## monoclinic ZrO2 (space group P21/c), Mg on Zr's site next to a vacancy of O, charge +1, spin 1/2, on the O site with 3 Zr at a mean 2.09 Å, about C1 symmetry, nucleus: Zr with 7 O at 2.09 to 2.34 Å, 3.9 Å from the atom with the most spin
DFT-HSE06 results
remark: this charge is never the stable one; the isotropic part is numerically unsure by about 3 MHz; the isotropic part lacks core polarization
principal ⁹¹Zr hyperfine value (smallest in size): 0.99 MHz
principal ⁹¹Zr hyperfine value (middle in size): 1.14 MHz
principal ⁹¹Zr hyperfine value (largest in size): 1.31 MHz

## wurtzite AlN (space group P63mc), Si on Al's site next to Zr on Al's site, charge +1, spin 1/2, about C1 symmetry, nucleus: Zr with 5 N at 2.03 to 2.73 Å, part of the defect and with the most spin
DFT-HSE06 results
remark: hardly checked against measurements for such a metal; much of the isotropic part may be the PAW potential's error; the isotropic part is numerically unsure by about 3 MHz; the orbital term is left out, and may be large; the isotropic part lacks core polarization
principal ⁹¹Zr hyperfine value (smallest in size): 58.9 MHz
principal ⁹¹Zr hyperfine value (middle in size): 62.5 MHz
principal ⁹¹Zr hyperfine value (largest in size): 115 MHz